PdNiGeSi (No. 31), Ga-on-Ge substitution, substituted fraction x = 1/8 by PBE => density of states within about 0.4 eV of the Fermi energy 0.285 states/eV per atom
A15 Ti3Ir, Hg-on-Ir substitution, substituted fraction x = 1/8 by r²SCAN => density of states within about 0.4 eV of the Fermi energy 1.194 states/eV per atom
MgAl7 (No. 166) by PBEsol => density of states within about 0.4 eV of the Fermi energy 0.402 states/eV per atom
Co2NiSi6 (No. 164), neutral Si on the Co site, 36-atom supercell by PBEsol => density of states within about 0.4 eV of the Fermi energy 0.226 states/eV per atom
alpha-Ta5Si3 (I4/mcm), Sb substituting for Si (9-fold site), 16.7% Sb by PBE => density of states within about 0.4 eV of the Fermi energy 0.435 states/eV per atom
CuGaS2 (No. 166), Sn-on-Ga substitution, substituted fraction x = 1/7 by r²SCAN => density of states within about 0.4 eV of the Fermi energy 0.287 states/eV per atom
TiMoS2Se2 (P-6m2), Sb substituting for Ti, 1 in 4 by GFN1-xTB (tight binding) (remark: doubtful: it relaxed to a cell whose proportions differ from the given one's by over 8%) => density of states within about 0.4 eV of the Fermi energy 0.414 states/eV per atom
Ca2SnGe2 (P4/mbm) by MS2 => density of states within about 0.4 eV of the Fermi energy 0.396 states/eV per atom